Compound & Method & Distance to the nearest Cu atom (at its lowest site) [Å] & Height above the clean surface's outermost atom (at its lowest site) [Å] & Bader charge (at its lowest site) [e] & Magnitude of its Hirshfeld spin moment (at its lowest site) [μB] & Energy in the hcp hollow less that in the fcc hollow [eV] \\
\hline
one Ru adatom on strained Cu(111) (ε$_{xx}$ = ε$_{yy}$ = +1.5%) & r2SCAN+rVV10 & 2.43 & 1.85 & 0.09 & 2.62 & 0.012 \\